When GeHf2N4 (P21/m) is calculated with DFT (PBE), the formation energy is -1.10 eV per atom.

When SrCaHfMnO6 (Pmmm) is calculated with MACE-MPA-0 (machine-learned potential), the volume is 12.6 Å³ per atom.